Computed values

[r2SCAN on HSE06 geometries] c-In2O3, As atom occupying an O lattice site, charge +2, spin 1/2, about C1 symmetry, nucleus: In with 6 O at 2.10 to 2.24 Å, 3.27 Å from the atom with the most spin (remark: this charge is never the stable one): quadrupole coupling eQVzz/h of ¹¹⁵In = 165 MHz, net spin on the atom (in its Voronoi cell) = 0.002 electrons